Simulation summary

[PET-OMAD-S (machine-learned potential)] L12 Au3Cu, uniaxially strained by -1% along [001]: strain energy = 0.310 meV per atom, uniaxial tensile stress (negative in compression) = -0.640 GPa
[PET-OMat-S (machine-learned potential)] Nb2WCrN4 in Amm2: G_H = 178.9 GPa, Young's modulus (Voigt–Reuss–Hill average) = 450.6 GPa, isotropic Poisson ratio (VRH) = 0.259, isotropic aggregate V_P = 7.545 km/s, transverse sound velocity v_t of the polycrystalline aggregate = 4.301 km/s, elastic Debye temperature θ_D = 655.1 K